Calculated properties

Ba2Ga3Si in P-6m2 by r2SCAN meta-GGA → Bader partial charge averaged over Ba sites 1.21 e, Bader partial charge averaged over Ga sites -0.53 e, Bader partial charge averaged over Si sites -0.83 e
BeCN$_2$ in Cm by r²SCAN+rVV10 → average electron effective mass 1.10 m_0
TlLuGeTe$_3$ in P2$_1$/m by r²SCAN+rVV10 → Tl-site V$_{zz}$ 7.71 ×10²¹ V/m², EFG asymmetry (Tl) 0.63, Lu-site V$_{zz}$ -3.06 ×10²¹ V/m², EFG asymmetry (Lu) 0.35, magnitude of the Lu quadrupole coupling constant 258 MHz, highest-frequency Lu NQR line 54.6 MHz
Ti$_3$VC$_2$Sb$_2$ in P3m1 by r2SCAN meta-GGA → Ti 3d PDOS per atom integrated over occupied states 2.9, titanium 3d band centre (filled states only, Fermi level at zero) -2.64 eV, V 3d PDOS per atom integrated over occupied states 3.9, vanadium 3d band centre (filled states only, Fermi level at zero) -2.37 eV, C 2p PDOS per atom integrated over occupied states 3.4, carbon 2p band centre (filled states only, Fermi level at zero) -3.78 eV
Hf$_6$P$_2$N in C2/m by r2SCAN meta-GGA → average volume per atom 17.0 A^3/atom
Ta$_2$Rh$_5$Al in Pbam by r2SCAN meta-GGA → N(E$_F$) 0.13 per eV per atom
Cs$_2$Li$_3$I$_5$ in C2/m by r²SCAN + SOC → valence-band spin-splitting energy 0.00 meV, valence-band spin-splitting strength α$_v$ 0.00 eV Å, spin splitting Δ$_{CB}$ 0.00 meV, coefficient α of the linear-in-k spin splitting in the conduction band 0.00 eV Å
V12Sn3As in Pmmm by r2SCAN meta-GGA → As-site V$_{zz}$ -3.71 ×10²¹ V/m², EFG asymmetry (As) 0.25, magnitude of the As quadrupole coupling constant 27.9 MHz, highest-frequency As NQR line 14.1 MHz
Rb$_7$BiO$_2$ in Cmmm by HSE06 hybrid DFT → theoretical band gap E$_g$ 0.17 eV
YMoF6 in R-3 by r²SCAN+U → elastic constant C$_{15}$ -0.3 GPa
K4Ti4OI12 in Cm by r²SCAN+U+rVV10 → Bader partial charge averaged over K sites 0.86 e, Bader partial charge averaged over Ti sites 1.56 e, Bader partial charge averaged over O sites -1.38 e, Bader partial charge averaged over I sites -0.69 e
Ti$_2$NbRh$_5$ in Pbam by r2SCAN meta-GGA → Ti 3d PDOS per atom integrated over occupied states 2.7, titanium 3d band centre (filled states only, Fermi level at zero) -2.81 eV, Nb 4d PDOS per atom integrated over occupied states 4.0, niobium 4d band centre (filled states only, Fermi level at zero) -3.71 eV, Rh 4d PDOS per atom integrated over occupied states 8.3, rhodium 4d band centre (filled states only, Fermi level at zero) -3.24 eV
Cs$_2$Y$_2$Te$_3$Se in P3m1 by r²SCAN+rVV10 → average volume per atom 36.9 A^3/atom
RbAgCO$_3$ in Ibca by r²SCAN shifted to the HSE06 gap → index of refraction along a at a wavelength of 589 nm 1.79, refractive index along the b axis at 589 nm 1.81, n (E ∥ c, λ = 589 nm) 1.86
LaAuGa$_3$ in Cmcm by r2SCAN meta-GGA → ρλ product along the least favorable axis 18.2 ×10⁻¹⁶ Ω m²
La2MoO4(SeO3)2 in P-1 by HSE06 hybrid DFT → theoretical minimum direct band gap 4.62 eV, bandgap calculated with spin–orbit coupling (SOC) 4.59 eV